Computed values

Within r²SCAN, Si$_3$As$_4$ in P-43m, No. 215 is found to have a theoretical density of 4.22 g/cm³, an E$_{hull}$ (compound itself excluded from the hull) of 68 meV/atom and a cohesive energy E$_c$ of 3.69 eV/atom.
CaCu2Se2 in P-3m1 was studied in r²SCAN, where its theoretical density equals 5.53 g/cm³, its E$_{hull}$ (compound itself excluded from the hull) equals 51 meV/atom and its cohesive energy E$_c$ equals 3.96 eV/atom.